polar orthorhombic (Pca21) ZrO2 with Lu on 6.25% of the cation sites and Nb on 6.25% of the cation sites, stress-free, one quasi-random Zr28Lu2Nb2O64 cell by DFT (LDA) (remark: not checked against measurements) → bulk modulus K (VRH) 220 GPa, GH 108 GPa
(La,Si):Hf0.5Zr0.5O2, tetragonal P42/nmc, 12.5% La plus 6.25% Si cation-site substitution with compensating vacancies on 3.12% of O sites, stress-free, Hf13Zr13La4Si2O62 SQS supercell, one configuration by r2SCAN+rVV10 (remark: not checked against measurements; the tetragonal cell is distorted, and is tetragonal only on average) → bulk modulus K (VRH) 191 GPa, GH 60 GPa
polar Pca2₁ phase of Hf0.25Zr0.75O2 with 3.12 cat.% Sr and compensating vacancies on 1.56% of O sites, stress-free, Zr24Hf7SrO63 SQS supercell, one configuration by DFT-PBEsol (remark: not checked against measurements) → bulk modulus K (VRH) 201 GPa, GH 98 GPa
Pca2₁ ZrO2 with 12.5% Sc on cation sites and 6.25% F on anion sites, stress-free, Zr28Sc4O60F4 SQS supercell, one configuration by DFT-r2SCAN (remark: not checked against measurements) → bulk modulus K (VRH) 198 GPa, GH 101 GPa